formula & symmetry & method & result \\
\hline
Co1 Ni1 S4 & P2_1/c & r²SCAN & calculated VBM–CBM gap 0.00 eV \\
Al2 O4 V1 & Pmmn & r²SCAN+U & modulus of rigidity (G) 111 GPa; E 285 GPa \\